DFT results

Hf₄Rh₅In (No. 123) by DFT (r2SCAN) → imaginary part of the interband dielectric function at 0.5 eV 40, imaginary part of the interband dielectric function at 0.75 eV 26, imaginary part of the interband dielectric function at 1 eV 27, imaginary part of the interband dielectric function at 1.25 eV 19, imaginary part of the interband dielectric function at 1.5 eV 17, imaginary part of the interband dielectric function at 2 eV 11
Au₄Ga₂Sn (No. 166) by DFT (r2SCAN) → imaginary part of the interband dielectric function at 0.5 eV 94, imaginary part of the interband dielectric function at 0.75 eV 53, imaginary part of the interband dielectric function at 1 eV 38, imaginary part of the interband dielectric function at 1.25 eV 36, imaginary part of the interband dielectric function at 1.5 eV 27, imaginary part of the interband dielectric function at 2 eV 17
Sr₂Pd₃AlSn₄ (No. 115) by DFT (r2SCAN) → imaginary part of the interband dielectric function at 3 eV 9.2, imaginary part of the interband dielectric function at 5 eV 6.2
CaYGa₄ (No. 191) by DFT (r2SCAN) → imaginary part of the interband dielectric function at 3 eV 11, imaginary part of the interband dielectric function at 5 eV 8.3
CsCl-type HoMg by DFT (r2SCAN) → imaginary part of the interband dielectric function at 0.5 eV 22, imaginary part of the interband dielectric function at 0.75 eV 18, imaginary part of the interband dielectric function at 1 eV 15, imaginary part of the interband dielectric function at 1.25 eV 21, imaginary part of the interband dielectric function at 1.5 eV 26, imaginary part of the interband dielectric function at 2 eV 18
Bi3As (Pmm2) by r2SCAN+rVV10 → imaginary part of the interband dielectric function at 0.5 eV 101, imaginary part of the interband dielectric function at 0.75 eV 84, imaginary part of the interband dielectric function at 1 eV 67, imaginary part of the interband dielectric function at 1.25 eV 49, imaginary part of the interband dielectric function at 1.5 eV 43, imaginary part of the interband dielectric function at 2 eV 41
BaSrIrGe (No. 160) by r2SCAN+rVV10 → imaginary part of the interband dielectric function at 0.5 eV 52, imaginary part of the interband dielectric function at 0.75 eV 25, imaginary part of the interband dielectric function at 1 eV 16, imaginary part of the interband dielectric function at 1.25 eV 12, imaginary part of the interband dielectric function at 1.5 eV 10, imaginary part of the interband dielectric function at 2 eV 9.2
GdNi₂B₂C (No. 139) by DFT (r2SCAN) → imaginary part of the interband dielectric function at 3 eV 12, imaginary part of the interband dielectric function at 5 eV 6.0
Ti5Os4Be (P4/mmm) by DFT (r2SCAN) → imaginary part of the interband dielectric function at 0.5 eV 44, imaginary part of the interband dielectric function at 0.75 eV 17, imaginary part of the interband dielectric function at 1 eV 12, imaginary part of the interband dielectric function at 1.25 eV 11, imaginary part of the interband dielectric function at 1.5 eV 17, imaginary part of the interband dielectric function at 2 eV 30
K₂Pd₃Tl (No. 166) by DFT (r2SCAN) → imaginary part of the interband dielectric function at 3 eV 8.2, imaginary part of the interband dielectric function at 5 eV 3.0
SrMgSb₂ (No. 139) by r2SCAN+rVV10 → imaginary part of the interband dielectric function at 0.5 eV 6.1, imaginary part of the interband dielectric function at 0.75 eV 8.4, imaginary part of the interband dielectric function at 1 eV 5.8, imaginary part of the interband dielectric function at 1.25 eV 2.7, imaginary part of the interband dielectric function at 1.5 eV 2.1, imaginary part of the interband dielectric function at 2 eV 2.6
Y₃Au₈Al₃ (No. 12) by DFT (r2SCAN) → imaginary part of the interband dielectric function at 0.5 eV 96, imaginary part of the interband dielectric function at 0.75 eV 60, imaginary part of the interband dielectric function at 1 eV 45, imaginary part of the interband dielectric function at 1.25 eV 36, imaginary part of the interband dielectric function at 1.5 eV 26, imaginary part of the interband dielectric function at 2 eV 13
Y₄SbAs₂Te (No. 10) by r2SCAN+rVV10 → imaginary part of the interband dielectric function at 0.5 eV 2.5, imaginary part of the interband dielectric function at 0.75 eV 0.58, imaginary part of the interband dielectric function at 1 eV 0.57, imaginary part of the interband dielectric function at 1.25 eV 2.4, imaginary part of the interband dielectric function at 1.5 eV 5.3, imaginary part of the interband dielectric function at 2 eV 7.0
BaNiS₂ (No. 129) by DFT (r2SCAN) → imaginary part of the interband dielectric function at 0.5 eV 14, imaginary part of the interband dielectric function at 0.75 eV 4.2, imaginary part of the interband dielectric function at 1 eV 1.6, imaginary part of the interband dielectric function at 1.25 eV 7.9, imaginary part of the interband dielectric function at 1.5 eV 9.5, imaginary part of the interband dielectric function at 2 eV 3.1
CsPdSe (No. 12) by r2SCAN+rVV10 → imaginary part of the interband dielectric function at 0.5 eV 0.21, imaginary part of the interband dielectric function at 0.75 eV 0.52, imaginary part of the interband dielectric function at 1 eV 2.0, imaginary part of the interband dielectric function at 1.25 eV 1.1, imaginary part of the interband dielectric function at 1.5 eV 0.59, imaginary part of the interband dielectric function at 2 eV 1.3
Co₂ZnGa₂ (No. 127) by DFT (r2SCAN) → imaginary part of the interband dielectric function at 3 eV 12, imaginary part of the interband dielectric function at 5 eV 19
Zr₄AgIn₅ (No. 123) by DFT (r2SCAN) → imaginary part of the interband dielectric function at 3 eV 20, imaginary part of the interband dielectric function at 5 eV 8.9
Ti₈Cu₃Zn (No. 123) by DFT (r2SCAN) → imaginary part of the interband dielectric function at 3 eV 11, imaginary part of the interband dielectric function at 5 eV 6.4
CaLaCuGe (F-43m) by DFT (r2SCAN) → imaginary part of the interband dielectric function at 0.5 eV 49, imaginary part of the interband dielectric function at 0.75 eV 22, imaginary part of the interband dielectric function at 1 eV 15, imaginary part of the interband dielectric function at 1.25 eV 18, imaginary part of the interband dielectric function at 1.5 eV 25, imaginary part of the interband dielectric function at 2 eV 14
TiNb5C4 (C2/m) by DFT (r2SCAN) → imaginary part of the interband dielectric function at 3 eV 18, imaginary part of the interband dielectric function at 5 eV 10
ZrCu₂Ga₂ (No. 139) by DFT (r2SCAN) → imaginary part of the interband dielectric function at 3 eV 12, imaginary part of the interband dielectric function at 5 eV 10
Sc₂IrIn₈ (No. 123) by DFT (r2SCAN) → imaginary part of the interband dielectric function at 3 eV 14, imaginary part of the interband dielectric function at 5 eV 7.8
SrLa₂Pt (No. 166) by DFT (r2SCAN) → imaginary part of the interband dielectric function at 3 eV 3.6, imaginary part of the interband dielectric function at 5 eV 4.9
Zn₁₇In₂ (No. 166) by DFT (r2SCAN) → imaginary part of the interband dielectric function at 0.5 eV 232, imaginary part of the interband dielectric function at 0.75 eV 119, imaginary part of the interband dielectric function at 1 eV 77, imaginary part of the interband dielectric function at 1.25 eV 61, imaginary part of the interband dielectric function at 1.5 eV 41, imaginary part of the interband dielectric function at 2 eV 24